First-principles data

crystal  system  method  remark  preferred charge state in the p-type limit (Fermi level at the GaN VBM) [e]  stable charge state at the CBM of GaN [e]
Ga dangling bond (backed by three N) with added SH near the interface of Al2SiO5 on GaN(0001)  d = 0.8 Å into GaN, interface 1: Ga-polar GaN(0001)/Al₂SiO₅  HISS  one site in one model; shallow levels aren't counted; a lower structure may be missing; the passivant also bonds to other atoms; a nearby site is lower; a lower state of another sort isn't counted; includes a wider rearrangement of the stack; its depth differs with its charge  2  0.00
near-interfacial nitrogen vacancy in the Si₃N₄/GaN(1-100) system  3.5 Å from interface 2 in a-Si₃N₄, coordinated by 3 Si  TASK  one site in one model; shallow levels aren't counted; the defect moves or rebonds away from this site  1  -1
Ga_Si near the interface of the SiO₂-capped polar faces of GaN  a-SiO₂/GaN(000-1) N-face, interface 2, 2.0 Å into the a-SiO₂, site bonded to 1 N and 3 O  TASK  one site in one model; shallow levels aren't counted  0.00  -1
Ga vacancy near the interface of coherently strained Al₀.₂₅Ga₀.₇₅N on GaN(0001)  4.2 Å into Al₀.₂₅Ga₀.₇₅N from interface 1, Ga-face (0001) GaN against Al₀.₂₅Ga₀.₇₅N, site bonded to 4 N  TASK  one site in one model; shallow levels aren't counted; the defect moves or rebonds away from this site  3  -3
Ga vacancy near the interface of coherently strained Al₀.₅Ga₀.₅N on GaN(0001)  in GaN, 1.0 Å from interface 1 (GaN (0001), Ga face, against Al₀.₅Ga₀.₅N), 4 N neighbours  r2SCAN  one site in one model; shallow levels aren't counted; the defect moves or rebonds away from this site; includes a wider rearrangement of the stack  3  -3
a Ga vacancy with added H near the interface of Al2O3 on GaN(0001)  3.4 Å into the GaN from interface 1, the Ga face, (0001), of GaN against Al2O3  HISS  one site in one model; shallow levels aren't counted; the defect moves or rebonds away from this site; includes a wider rearrangement of the stack  5  -2
near-interface V_Ga at HfO₂/GaN(0001)  1.6 Å into the GaN from interface 2 (N-face (000-1) GaN against HfO₂), site bonded to 4 N  HSE06  one site in one model; shallow levels aren't counted; includes a wider rearrangement of the stack; the defect moves or rebonds away from this site  4  -3